Formula, Symmetry, Theory, Volume [Å³ per atom]
Nb3GaC2, #194, r2SCAN, 13.3
K3Ba6SbP2O3, #12, MACE-MPA-0 (machine-learned potential), 29.7
MgIn2Se4, #111, PBEsol, 27.8
Cu3AuS2, #155, SevenNet-l3i5 (machine-learned potential), 19.7